According to r2SCAN+rVV10, orthorhombic Ba2CdPaS5 (Cmc2_1) has a DOS-weighted average of E − E_VBM over occupied Pa 5f states of -1.22 eV, a 3p orbital population per S atom (occupied states) of 5.0 and a DOS-weighted average of E − E_VBM over occupied S 3p states of -3.23 eV.
According to r²SCAN, cubic YScRhCu (F-43m) has a spectral position of the reflectivity minimum of 420 nm and a reflectance at the local minimum of the reflection spectrum of 34 %.
At the r2SCAN+U shifted to the HSE06 gap level, monoclinic FeSe3O9 (Cc) shows a calculated absorption onset relative to the band gap of 0.03 eV, a direct absorption onset at α = 10 μm⁻¹ of 3.76 eV, a direct-transition absorption coefficient α(589 nm) of 0.00 per μm and an ideal solar cell efficiency η (thickness L = 0.5 μm, direct absorption) of 12.4 %.
At the r²SCAN level, monoclinic Zr2ZnAl2 (C2/m) shows a volume of 18.5 Å^3/atom.
At the r2SCAN+rVV10 level, Li2HgSI2 (Cmc21) shows an E(VB) − E(VB−1) of 0.00 eV.
At the r²SCAN level, the 119Sn Mössbauer parameters of orthorhombic Ba2SnN2 (Cmce) shows a Sn Mössbauer shift δ (w.r.t. CaSnO3 or SnO2) of 1.87 mm/s, a ΔEQ(Sn) of -2.06 mm/s, a principal component of the electric field gradient at the tin site of 24.6 ×10²¹ V/m² and an electric field gradient asymmetry η at the tin nucleus of 0.23.
At the HSE06 level, triclinic PdSBrCl (P-1) shows a calculated direct band gap of 2.49 eV and a calculated Eg^SOC of 2.33 eV.
At the r²SCAN level, tetragonal SrSc4In5 (P4/mmm) shows a mean Sr Bader volume of 20.9 Å³, a mean Sc Bader volume of 13.7 Å³ and a mean In Bader volume of 33.4 Å³.
According to r²SCAN, orthorhombic LaIrAl (Pnma) has a density of states at the Fermi level with spin-orbit coupling of 0.61 per eV per atom and a cohesive energy Ec including the spin-orbit interaction of 5.49 eV atom⁻¹.
According to r²SCAN, TbTmCu2O2Se2 (P4mm) has a volume of 16.1 Å^3/atom.
According to r2SCAN+rVV10, monoclinic Mg2In3Bi2 (C2/m) has an interband ε2 at 0.5 eV of 66, an interband ε2 at 0.75 eV of 78, an interband ε2 at 1 eV of 71, an interband ε2 at 1.25 eV of 51, an interband ε2 at 1.5 eV of 48 and an interband ε2 at 2 eV of 35.
At the r²SCAN level, orthorhombic PdCu4Au3 (Pmma) shows a mean Pd Bader volume of 15.8 Å³, a mean Cu Bader volume of 10.9 Å³ and a mean Au Bader volume of 17.9 Å³.
At the r²SCAN level, MnFe3S4 (P-43m) shows a principal component of the electric field gradient at the manganese site of 2.00 ×10²¹ V/m², an electric field gradient asymmetry η at the manganese nucleus of 0.23, a modulus of the manganese nuclear quadrupole coupling e²Qq/h of 16.0 MHz, a maximum manganese nuclear quadrupole resonance (NQR) frequency of 4.74 MHz, a principal component of the electric field gradient at the iron site of 9.73 ×10²¹ V/m² and an electric field gradient asymmetry η at the iron nucleus of 0.22.
According to r2SCAN+rVV10, Eu3Al2As4 (C2/c) has an ωp of 0.24 eV, a Fermi velocity vF (rms) of 1.46 ×10⁵ m/s, a smallest principal plasma frequency of 0.18 eV, a max. plasma freq. of 0.28 eV and a degree of transport spin polarisation of 100 %.
At the HSE06 level, tetragonal Sr3Fe2RuO9 (P4/mmm) shows a maximum absolute site-projected moment within Fe spheres of 3.67 Bohr magnetons, a maximum absolute site-projected moment within Ru spheres of 1.55 Bohr magnetons and a maximum absolute site-projected moment within O spheres of 0.22 Bohr magnetons.
According to r²SCAN, Ni6GaSn (P-6m2) has a worst-axis ρ0λ of 26.6 ×10⁻¹⁶ Ω m².